Calculated properties

PBEsol predicts that AgTi3Se6 [R-3] has a ρ of 5.76 g/cm³, a decomposition energy (negative if stable) of 22 meV atom⁻¹ and a total density of states (TDOS) at EF of 0.43 per eV per atom.

r²SCAN+rVV10 gives chalcopyrite-type CuPN2 a ρ of 5.37 g/cm³, a decomposition energy (negative if stable) of -20 meV atom⁻¹ and a cohesive energy of 4.64 eV atom⁻¹.

r2SCAN predicts that tetravanadium heptoxide [P-1] has a ρ of 4.76 g/cm³, a decomposition energy (negative if stable) of -4 meV atom⁻¹, a cohesive energy of 6.18 eV atom⁻¹ and a total density of states (TDOS) at EF of 0.34 per eV per atom. Experimentally, V4O7 (P-1) has a cohesive energy of 6.0567 eV per atom (triclinic, 0 K).

r²SCAN+rVV10 predicts that Na2SiP2 [Ibam] has a ρ of 2.11 g/cm³, a decomposition energy (negative if stable) of -43 meV atom⁻¹ and a cohesive energy of 3.35 eV atom⁻¹.

r2SCAN gives stannite Cu2ZnSiS4 [I-42m] a ρ of 4.05 g/cm³, a decomposition energy (negative if stable) of -12 meV atom⁻¹ and a cohesive energy of 3.89 eV atom⁻¹. Measurements on Cu2ZnSiS4 (α, orthorhombic) find a density of 3.964 g/cm³ (X-ray density).

r²SCAN+U gives Fe7Ti5O18 [P1] a ρ of 4.82 g/cm³ and a decomposition energy (negative if stable) of 7 meV atom⁻¹.

r²SCAN+rVV10 predicts that SnSiTe3 [P-31m] has a ρ of 5.59 g/cm³, a decomposition energy (negative if stable) of -25 meV atom⁻¹, a cohesive energy of 3.35 eV atom⁻¹ and a total density of states (TDOS) at EF of 0.40 per eV per atom.

r2SCAN gives Ca3LaAu4 [Im-3m] a ρ of 8.97 g/cm³, a decomposition energy (negative if stable) of 36 meV atom⁻¹, a cohesive energy of 3.81 eV atom⁻¹ and a total density of states (TDOS) at EF of 0.67 per eV per atom.

r²SCAN+rVV10 predicts that HgIn2Te [R-3m] has a ρ of 8.18 g/cm³, a decomposition energy (negative if stable) of 16 meV atom⁻¹, a cohesive energy of 2.35 eV atom⁻¹ and a total density of states (TDOS) at EF of 0.31 per eV per atom.

r²SCAN+rVV10 gives CdZnTeS [R3m] a ρ of 5.28 g/cm³, a decomposition energy (negative if stable) of 73 meV atom⁻¹ and a cohesive energy of 2.82 eV atom⁻¹.

r2SCAN predicts that Ba2PaBi3 [Fddd] has a ρ of 7.79 g/cm³, a decomposition energy (negative if stable) of -50 meV atom⁻¹ and a cohesive energy of 3.77 eV atom⁻¹.

PBEsol gives Ti4SiN3 [P6_3/mmc] a ρ of 5.08 g/cm³, a decomposition energy (negative if stable) of 8 meV atom⁻¹ and a total density of states (TDOS) at EF of 0.45 per eV per atom.

r2SCAN predicts that HfVW [Cmcm] has a ρ of 13.38 g/cm³, a decomposition energy (negative if stable) of 10 meV atom⁻¹, a cohesive energy of 6.43 eV atom⁻¹ and a total density of states (TDOS) at EF of 1.08 per eV per atom.

r2SCAN predicts that Ca2Ir6B [Fm-3m] has a ρ of 15.20 g/cm³, a decomposition energy (negative if stable) of 230 meV atom⁻¹, a cohesive energy of 6.16 eV atom⁻¹ and a total density of states (TDOS) at EF of 0.73 per eV per atom.

r²SCAN+rVV10 gives Rb2Na4Zn2O5 [P4_2/mnm] (nonmagnetic calculation) a ρ of 3.74 g/cm³ and a cohesive energy of 3.31 eV atom⁻¹.

r2SCAN gives FeCo4Ga5 [P4/mmm] a ρ of 8.93 g/cm³, a decomposition energy (negative if stable) of 75 meV atom⁻¹, a cohesive energy of 3.92 eV atom⁻¹ and a total density of states (TDOS) at EF of 0.23 per eV per atom.